Computed values

rev-vdW-DF2 predicts that the band of the Hf-O stretch of O bonded to Hf and Mo (mixed with the antisymmetric Hf-O stretch of O bonded to three Hf and Mo; Mo-O stretch of O bonded to three Hf and Mo; one mode per cell) at the reacting site before the step O-MoO2Cl* + H2O → O-MoO2(OH)* + HCl (earlier: MoO2Cl2 binds at O-H and loses Cl as HCl) on hydroxylated m-HfO2(-111) with 2.3 terminal and 2.3 bridging OH groups per nm² (1.3 nm² per periodic cell) has an average bond length for the stretching mode of 2.214 Å. r²SCAN+rVV10 on r²SCAN geometries gives cleavage along the (100) plane of Al2Cu (I4/mcm) (C16-type structure, one atomic plane shared out between the two cleavage faces, with Al outermost on both) (remark: not checked against measurements) a relaxed work of separation W_sep in the 1×1 surface cell (both surfaces combined) of 3.32 J/m². DFT (PBEsol) predicts that an individual Al ad-atom on Al(111) whose topmost layer has one in four atoms replaced by Mo (remark: the added element's arrangement is assumed) has an adatom–Mo bond length (shortest) at the most stable site of 2.51 Å, an adatom z coordinate at its ground-state site, with the clean surface's topmost atom at z = 0 of 1.90 Å, a net atomic charge from Bader analysis at the most stable site of 0.38 e and an abs(μ_spin) on the adatom (Hirshfeld, lowest site) of 0.00 μB. HSE06-D3(BJ)//r²SCAN+rVV10 predicts that the etch step (*O)3Si(OH) + HF(g) + H2O(g) → (*O)2SiF(OH) + *OH + H2O(g) (HF breaking the Si-O back bond, with H2O as the proton's relay) on amorphous SiO2 surface bearing 1.4 free OH groups per square nanometer (Si site, reactant r(Si-O) = 1.62, 1.64, 1.64, 1.66 Å, rupture of the 1.66 Å bond, A_cell = 1.45 nm²) (remark: one patch of a glass that a learned potential made; one site of one small amorphous model; the surface is metastable, as it has a lower form) has a calculated thin-slab bandgap (before the etch step, surface states included) of 6.89 eV, a vacuum-aligned HOMO level of the starting slab of -8.95 eV, a pre-reaction lowest unoccupied energy level of the slab with respect to vacuum of -2.05 eV, a calculated thin-slab E_gap incl. surface states after reaction and desorption of any volatile product of 7.11 eV, a vacuum-referenced energy of the slab's highest occupied state after reaction and desorption of any volatile product of -8.60 eV and a bottom of the slab's unoccupied states relative to vacuum at the end of the step, with any evolved gas removed of -1.49 eV. RPBE on rescaled rev-vdW-DF2 geometries predicts that substitutional Rh on the Si site 2.3 Å below the Mo/Si-terminated (110) surface of tetragonal MoSi2 (remark: the same calculation in rev-vdW-DF2 missed its lab check on pure metals) has a substitution energy of Rh for Si relative to bulk Rh and bulk Si of 1.95 eV and a segregation energy E_seg with respect to the same type of site at a depth of 4.5 Å (negative if this site is favoured) of -0.46 eV. rev-vdW-DF2 gives Ta_Mo in freestanding 1L MoS2 (2H phase, biaxial strain ε = −2%) a preferred charge state when the Fermi level lies at the middle of the band gap of -1 e. harmonic transition-state theory on rev-vdW-DF2 predicts that HCOOH* → CHOH* + O* on Ru(0001) with 1.9 chd per nm² (1.59 nm² cell, chd: 1,3-cyclohexadiene) (remark: this method missed its lab check on clean surfaces' barriers; any barrier to entering the layer is left out) has a log₁₀ of the reaction probability per gas-surface collision at 300 °C, without blocking by the layer of -3.5. PBE0-D3(BJ)/SMD//B3LYP-D4 gives the H3PO4-promoted aqueous hydrolysis of the Si-Si bond of Si(SiH3)3-SiH3 (Si cluster model) (associative pathway, 3 additional explicit waters, etchant concentration 1 mol/L) (remark: this method missed its lab check) a largest free energy barrier at 25 °C measured from the reactants or any preceding minimum of 164.9 kJ mol⁻¹ and a log10(k_Eyring/s⁻¹) per bond at 25 °C with 1 mol/L etchant of -16.1. r²SCAN ΔSCF on r²SCAN+rVV10 geometries predicts that a C atom (bonded to 3 H and O; one of 4 alike) of intact adsorbed Ge(OMe)4 on adsorbate-free Cu(111) (adsorption density 1.14 nm⁻²) (remark: not checked against measurements; at best metastable, as a reacted form is lower; the hole is probably overscreened in this small cell; a charge-transfer final state, so the main line may lie higher) has a core-level C 1s binding-energy shift (relative to C bonded to 3 H and O in gaseous Ge(OMe)4, after adding the adsorbate-free surface's work function) of -1.21 eV and a final-state (screening) part of the C 1s shift (relative to C bonded to 3 H and O in gaseous Ge(OMe)4, after adding the adsorbate-free surface's work function) of -1.59 eV. r²SCAN on PBEsol geometries gives randomly placed C atoms on Ni sites in Ni2Al3 (P-3m1) (6.0 per 100 lattice sites, or 15% of the Ni sites) (remark: many defects may have changed form on relaxing; a cell changed shape, which a film might not allow) a rough proportion of the projected density of states (PDOS) at the Fermi energy due to aluminum of 18 %, a rough proportion of the projected density of states (PDOS) at the Fermi energy due to nickel of 76 % and a rough proportion of the projected density of states (PDOS) at the Fermi energy due to carbon of 6 %. r2SCAN meta-GGA gives Mg diffusion by exchange with a vacancy in CW2 (P-31m) (substitutional on the W site, paired with V_W) a Bader charge of Mg in the lowest-energy configuration of 1.66 e, a local magnetic moment on Mg in the most stable configuration of 0 μB, a ΔV_rel (ground state) of -2.7 Å^3 and a closest Mg-C contact in the lowest-energy structure of 2.14 Å. PBEsol on r²SCAN geometries predicts that Zr diffusion by exchange with a vacancy in AlOs (Pm-3m) (Al sublattice, paired with V_Al, rich limits at the elemental references or the onset of spontaneous vacancy formation, other compounds not considered) (remark: the same calculation in r2SCAN missed its lab check; an upper bound; diffusion in real samples may be far faster) has an activation energy for diffusion including vacancy formation in the osmium-rich limit of 6.10 eV and an activation energy for diffusion including vacancy formation in the aluminum-rich limit of 6.81 eV. r²SCAN+rVV10 predicts that a C atom (in C6H16NSi; bonded to H, N and 2 C; one of 2 alike) of reacted SiH3(NiPr2) (split into C6H16FNSi (with F from the slab, with no bond to the surface) and H (on Si)) on Si(100)-(2×1), with one F on each dimer atom (coverage 0.85 per nm²) (remark: other products may be lower) has a C-H bond distance of 1.09 Å, a C-N bond distance of 1.48 Å, a C-C bond distance of 1.53 Å and a vertical offset Δz from the highest non-H atom of the pre-adsorption surface of 2.8 Å. HSE06 on r²SCAN geometries gives an O atom (bonded to 3 In and 1 Zn; 3.73 Å from the defect) at interstitial H (charge -1; as a hydroxyl; nearest metals In at 2.3 Å, Zn at 2.5 Å, In at 2.5 Å, In at 2.7 Å and Zn at 3.0 Å) in amorphous In-Ga-Zn-O (In:Ga:Zn = 5:1:3) (remark: such values missed their lab check; a learned potential made the glass; metals trap two of the electrons, and in HSE06 such forms are almost never as stable as charge +1; includes a lasting rearrangement of the glass) a NQCC C_Q for ¹⁷O of 5.01 MHz. r²SCAN+rVV10 predicts that a C atom (in CH3; bonded to 3 H, and to Ge of the surface) of the adsorbed product of the step Ge-H* + AlMe2(OiPr) → Ge-Me* + AlHMe(OiPr) on H/Ge(100)-(2×1) (1 ML, one H per dimer atom) (adsorption density 0.78 nm⁻²) (remark: the product may have lower forms) has a C-H bond distance of 1.09 Å, a distance from adsorbate C to the bonded surface Ge atom of 1.97 Å and a vertical offset Δz from the highest non-H atom of the pre-adsorption surface of 1.9 Å. RPBE on rescaled r²SCAN geometries gives a freestanding 0.57-nm-thick (001)-oriented thin film of PTa (I41md) (thickness: 4 atomic layers, termination: asymmetric (Ta on top), top-side adsorbate: ordered Cl at 9 atoms/nm², temperature: 300 K, transport axis: in-plane <100> with the lower conductance) (remark: not checked against measurements; for the clean film: functionals differ widely on its moments) a ballistic conductance normalised by that of the bare film for the same transport direction of 0.562. r²SCAN+rVV10//rev-vdW-DF2 predicts that atomic Br adsorbed on Si-terminated Mo3Si(110) precovered with 7.4 Br per nm² (1.35 nm² cell) (remark: the same calculation in rev-vdW-DF2 missed its lab check on clean surfaces) has an adsorption energy, with more negative values meaning stronger binding of -1.94 eV and a shift in adsorption energy vs. the clean surface (positive if weaker) of 1.02 eV. ωB97M-V/SMD//B3LYP-D4 gives the second transition state in the aqueous cleavage of the Si-O bond of Si(OH)2-O in the ring Si(OH)2O(SiH2O)2 (a cluster model of strained SiO2) by H3PO4 with H3O⁺ (3 further explicit waters, etchant at 1 mol/L, its parts already together, associative path; at this point: 2 H transfers) a Wiberg bond index of the Si–O bond to the leaving group of 0.67, a partial charge on the central Si from IAO population analysis of 1.89 e and a leaving-oxygen IAO charge of -1.00 e. transition-state theory on RPBE with PBEsol's prefactor predicts that a lone Ga ad-atom on Pd(100) (remark: the same calculation in r2SCAN+rVV10 missed its lab check on barriers; the slab's magnetism may be an artefact) has an adatom hop rate per path along the easy diffusion direction at 25 °C of 0.44 s⁻¹, an adatom hop rate per path along the easy diffusion direction at 100 °C of 190 s⁻¹, an adatom hop rate per path along the easy diffusion direction at 250 °C of 190000 s⁻¹ and an adatom hop rate per path along the easy diffusion direction at 400 °C of 8.9e+06 s⁻¹. HSE06 on r²SCAN geometries predicts that an O atom (bonded to 3 In and 1 Zn; 2.98 Å from the defect) at an O vacancy (charge 0; the missing O was bonded to 1 In and 2 Ga; nearest metals In at 1.6 Å, Ga at 1.7 Å, Ga at 2.2 Å, Zn at 3.4 Å and Zn at 3.5 Å) in amorphous In-Ga-Zn-O (In:Ga:Zn = 2:1:1) (remark: such values missed their lab check; a learned potential made the glass; the sign means little, as η is near 1) has a NQCC C_Q for ¹⁷O of 1.94 MHz. DD-RSH-CAM gives Pt on Al's site in InAl7N8 (Cm) (an ordered alloy, on the 2a site with 4 N neighbours at a mean 1.91 Å) a full width at half maximum of the emission band at 300 K for hole capture at charge -1 of 0.51 eV. r²SCAN+rVV10 gives rock salt-type GaN:Zn,Mo (37.5% Zn, 12.5% Mo, relative to all cations) (unstressed, disorder represented by a single Ga24Zn18Mo6N48 quasirandom cell) an average Bader charge of Ga of 1.72 e, an average Bader charge of Zn of 1.19 e, an average Bader charge of Mo of 2.29 e and an average Bader charge of N of -1.59 e. r2SCAN meta-GGA predicts that an O atom (bonded to 3 In; 4.00 Å from the defect) at interstitial H (charge -1; as a hydroxyl; nearest metals In at 2.4 Å, In at 2.5 Å, In at 2.5 Å, In at 2.9 Å and Ga at 3.2 Å) in amorphous In-Ga-O with In:Ga = 2:1 (remark: such values missed their lab check; a learned potential made the glass; it may ionize in a larger cell; metals trap two of the electrons, and in HSE06 such forms are almost never as stable as charge +1; includes a lasting rearrangement of the glass) has a NQCC C_Q for ¹⁷O of 6.26 MHz and an electric field gradient asymmetry parameter of 0.34. HSE06 hybrid DFT predicts that Cu on the Hf site (Cu_Hf) in zircon-type HfO4Si (total magnetic moment 1 μB for q = -2 and 0 μB for q = -3) has a ΔQ in the one-dimensional configuration coordinate diagram (-2/-3) of 2.15 amu^½ Å and a maximum atomic displacement between charge states -2 and -3 of 0.12 Å.